Calculated properties

Task: estimate the r²SCAN result for an O atom (bonded to 1 In, 1 Ga and 1 Zn; 2.95 Å from the defect) at an O vacancy (charge 0; the missing O was bonded to 1 In, 1 Ga and 1 Zn; nearest metals In at 1.5 Å, Zn at 1.7 Å, Ga at 2.7 Å, Zn at 2.9 Å and Zn at 3.5 Å) in amorphous InGaZnO4 of low density (4.75 g/cm³) (remark: such values missed their lab check; a learned potential made the glass; includes a lasting rearrangement of the glass).
Answer: quadrupole coupling C_Q of ¹⁷O 3.93 MHz and field-gradient asymmetry η 0.42